Calculated properties

RPBE run on TbPdAs (space group Pnma), compare: elements (remark: 4f levels left out) finished: GGA-RPBE atomic volume = 20.12 Å³/atom, formation energy computed using the RPBE functional = -1.137 eV atom⁻¹
r²SCAN run on delta-strontium metasilicate finished: E_form = -3.25 eV atom⁻¹; vs experimental value: SrSiO3 (C2/c): formation enthalpy -390.4 kcal/mol (298 K)